At the HSE06 level, a neutral Se vacancy in CoPSe (space group P213) (48-atom cell) shows a theoretical widest gap near the Fermi level of 1.084 eV and a theoretical gap between filled and empty levels of 1.084 eV. At the PET-OMat-S (machine-learned potential) level, SiGeC2 (space group P-4m2, No. 115) shows a volume of 11.3 Å³/atom. According to PBEsol, the neutral In vacancy (6-fold site) in PtAu3In2 (space group C2/m, No. 12) (cell size N_atoms = 36) has a mean outward shift of the defect site's first shell of neighbours of -0.184 Å and a largest shift of a host atom of 1.127 Å. At the HSE06 level, Ru3Rh2CoAl6 (space group Immm, No. 71) shows a density of states within about 0.4 eV of the Fermi level of 0.220 states/eV per atom. According to r2SCAN, the (100) SrCo2Ga2 surface (space group P4/nmm, No. 129) (d_slab = 8.3 Å) (remark: doubtful) has a density of states within about 0.2 eV of the Fermi level of 0.629 states/eV per atom, a spin polarisation near the Fermi level of -3.84 % and a largest spin moment on one atom of 1.738 μB. At the SevenNet-l3i5 (machine-learned potential) level, Ba2SrGaO (space group P4/mmm, No. 123) shows a bulk modulus of 28 GPa. According to HSE06, the (100) surface of WCoPt2 (space group I4/mmm) (5.7 Å film) has a largest spin moment on one atom of 2.085 μB. At the r2SCAN level, a neutral Pd vacancy in Pt6PdSn (space group P4/mmm) (32-atom cell) shows a mean outward shift of the defect site's first shell of neighbours of -0.062 Å and a largest shift of a host atom of 0.082 Å.